Calculated properties

Ag3F8 (P21/c), Hg_Ag center (site 1 of 2), 16.7% Hg-doped by hybrid DFT (HSE06) -> density of states within about 0.4 eV of the Fermi level 0.110 states/eV per atom